Within r2SCAN, TaN (space group P-6m2) (WC-type structure, in shear on (11-20) along [0001], other stresses relaxed) is found to have a lowest phonon frequency at 14% shear strain (small-supercell wavevectors, translational modes excluded, negative if imaginary) of 3.81 THz.

Within harmonic transition-state theory on RPBE//rev-vdW-DF2, the reaction Ru(cymene)(tmm)* → Ru(cyclo[C(C(CH3)2)CHCHC(CH3)CHCH])(tmm)* + H* on Ru(0001) precovered with 3.8 NH per nm² (1.59 nm² cell, cymene: p-cymene, tmm: trimethylenemethane) (remark: may be too fast, as any rise to the separated fragments isn't counted; the reactant is unbound in this method, so this means little) is found to have a log10(k_f/s⁻¹) at 200 °C of 8.8, a log10(k_f/s⁻¹) at 300 °C of 9.5 and a log10(k_f/s⁻¹) at 400 °C of 10.1.

An iron–hydrogen defect pair (Fe_Ga–H_i) in monoclinic Ga2O3 (charge 0, spin 2, on the Ga site with 6 O at a mean 2.00 Å, about C1 symmetry, nucleus: O with 3 Ga at 1.84 to 2.03 Å and 1 Fe at 2.17 Å, 2.17 Å from the atom with the most spin) was studied in r²SCAN on HSE06 geometries, where its net spin within the atom's Voronoi cell equals 0.045 electrons.

Within HSE06, N on C's site next to O on C's site in 4H-SiC (space group P63mc) (on the hexagonal site of C and the quasi-cubic site of C, net spin 1 μB at charge 0 and 0 μB at charge -1, in a metastable form at charge -1) (remark: one charge is never the lowest (negative U); such values missed their lab check) is found to have a lattice relaxation energy in charge state 0, starting from the relaxed structure of charge state -1 of 0.89 eV, a Huang–Rhys factor S for relaxation in charge state 0 from the geometry of charge state -1 of 24, an effective mode energy in charge state 0, one-dimensional 0/-1 configuration coordinate of 34 meV, a lattice relaxation energy in charge state -1, starting from the relaxed structure of charge state 0 of 0.47 eV, a Huang–Rhys factor S for relaxation in charge state -1 from the geometry of charge state 0 of 13 and an effective mode energy in charge state -1, one-dimensional 0/-1 configuration coordinate of 31 meV.

Within HSE06, a carbon–zirconium defect pair (CSi–ZrSi) in alpha-quartz SiO2 (charge +1, spin 1/2, about C1 symmetry, nucleus: O with 1 C at 1.30 Å and 1 Si at 1.69 Å, 2.74 Å from the atom with the most spin) is found to have a Fermi contact hyperfine coupling a_iso of ¹⁷O of -9.24 MHz, an A_dip(¹⁷O) (A∥ = A_iso + 2A_dip) of -2.29 MHz, a ¹⁷O quadrupolar coupling constant C_Q of -8.88 MHz, an EFG asymmetry parameter η of 0.80, a net spin within the atom's Voronoi cell of 0.013 electrons and a N_s↑ − N_s↓ in the atom's PAW sphere of 0.001 electrons.

Within harmonic transition-state theory on r²SCAN+rVV10//rev-vdW-DF2, the reaction Si3H8* → SiH3SiHSiH3* + H* on Si-terminated Mo3Si(110) precovered with 14.8 F per nm² (1.35 nm² cell) (remark: the same calculation in rev-vdW-DF2 missed its lab check on clean surfaces' barriers; the surface itself rearranges; the layer rearranges into a lower form than its reference; it may split as it lands; counts from the reactant's rearranged layer; may include a further rebuilding of the surface) is found to have a log10(k_f/s⁻¹) at 200 °C of 1.2, a log10(k_f/s⁻¹) at 300 °C of 2.9 and a log10(k_f/s⁻¹) at 400 °C of 4.0.

Within HSE06, a beryllium–calcium defect pair (BeAl–CaAl) in wurtzite AlN (charge -1, spin 1/2, about C1 symmetry, nucleus: N with 1 Be at 1.79 Å, 2 Al at 1.90 to 1.92 Å and 1 Ca at 2.21 Å, with the most spin) is found to have an isotropic hyperfine parameter A_iso of ¹⁴N of 28.1 MHz, an axial part b of the ¹⁴N hyperfine interaction (A∥ = a_iso + 2b) of 35.7 MHz, a ¹⁴N quadrupole coupling constant e²qQ/h of 5.01 MHz, an EFG asymmetry parameter η of 0.05, a net spin within the atom's Voronoi cell of 0.752 electrons and a N_s↑ − N_s↓ in the atom's PAW sphere of 0.020 electrons.

Within binary-encounter-Bethe (BEB) theory on Hartree-Fock orbitals with an ωB97M-V threshold, gaseous Ga(C5Me5)Me2 (name: dimethyl(pentamethylcyclopentadienyl)gallium) (remark: this method missed its lab check) is found to have a σ_max (total electron-impact ionization) of 33.3 Å².

Within optB88-vdW on rev-vdW-DF2 geometries, an ordered monolayer of the amine C18H39N (R-NH2 → RNH2*, R = octadecyl) on bare MgO(100) (remark: not checked against measurements; a small difference, which magnifies errors) is found to have a differential reaction energy per molecule from 3.25 to 3.79 molecules/nm² (negative = favorable) of -2.8 eV and a differential reaction energy per molecule from 3.79 to 4.55 molecules/nm² (negative = favorable) of -3.0 eV.

A fluorine–silicon defect pair (FO–SiIn) in bixbyite In2O3 (charge +2, C1 symmetry) was studied in HSE06 at r²SCAN's lattice, where its interatomic distance d_Si–O from the defect Si, averaged over 4 adjacent O atoms equals 1.686 Å and its interatomic distance d_F–In from the defect F, averaged over 3 adjacent In atoms equals 2.202 Å.

An O atom (bonded to 2 In and 1 Ga; 2.53 Å from the defect) at interstitial H (charge +1; as a hydroxyl; nearest metals In at 2.5 Å, Ga at 2.7 Å, In at 2.7 Å, In at 2.8 Å and Ga at 2.9 Å) in a-In-Ga-O (cation ratio In:Ga = 1:1) was studied in r2SCAN (remark: such values missed their lab check; a learned potential made the glass), where its ¹⁷O quadrupole coupling C_Q (eQV_zz/h) equals 5.54 MHz and its EFG asymmetry parameter η equals 0.45.

Within PBEsol, the band of the bend of OH bonded to two Hf (the 4th highest in wavenumber of 4 such; one mode per cell) at the reacting site after the step O-H* + SiCl4 → O-SiCl3* + HCl on hydroxylated monoclinic HfO2(-111) with terminal and bridging OH densities of 2.3 and 2.3 nm⁻² respectively (1.3 nm² cell) (remark: not checked against measurements; the product may have lower forms) is found to have a surface-normal component of the infrared intensity per cell of 1.1 km/mol.